DFT results

HSE predicts that Ge3Cl8 (P2_1/c, #14) has an electron band mass of 1.20 mₑ.
HSE12s predicts that RaAg2SnS4 (I222, #23) has an electron band mass of 0.28 mₑ.
MS2 gives YAlNb2O8 (C2, #5) (remark: doubtful) an electron band mass of 2.64 mₑ.
rVV10 gives MnPdO4 (C2/m, #12) (remark: not the ground state; doubtful) an electron band mass of 2.22 mₑ.
r2SCAN+D4+SOC predicts that Rb3K2CuAsP (R3m, #160) has an electron band mass of 0.24 mₑ.
HSE gives Li2B2Se3S (C2, #5) an electron band mass of 0.39 mₑ.
GGA-PBEsol gives Lu2ScCuO6 (P-1, #2) an electron band mass of 1.61 mₑ.
r²SCAN predicts that MgIn2S2Te2 (C2, #5) has an electron band mass of 0.22 mₑ.
DFT-LDA predicts that Hf2SnS5Se (Cm, #8) has an electron band mass of 0.53 mₑ.
r²SCAN predicts that BaPbCr2O8 (I-4) has an electron band mass of 1.93 mₑ.
r2SCAN+rVV10 predicts that a nanosheet of NiRe2O8 (P-3m1, #164) (number of layers: 2) (remark: doubtful) has an electron band mass of 2.93 mₑ.
HSE gives Pt4Ag2SeS5 (Cm, #8) (remark: doubtful) an electron band mass of 0.25 mₑ.
HLE16 predicts that Li3CuCl4 (R3m, #160) has an electron band mass of 0.70 mₑ.
r2SCAN+D3(BJ) gives BiSbSe3 (Cm) an electron band mass of 0.16 mₑ.
r2SCAN+D3(BJ)-ATM predicts that SrInGaO4 (Imma, #74) has an electron band mass of 0.30 mₑ.
vdW-DF2 gives Mg4Zn2S4TeSe (Cm, #8) an electron band mass of 0.20 mₑ.